DFT results

| Formula | Symmetry | System | Functional | Remark | Energy relative to the P63/mmc structure [meV/atom] |
|---|---|---|---|---|---|
| BN | No. 187 | - | DFT-r2SCAN | doubtful: it includes the strain energy of another functional's geometry | 2776 |
| rhombohedral graphite (C) | - | initial structure: C2/m | LDA (VWN) | doubtful: it includes the strain energy of another functional's geometry | 0.22 |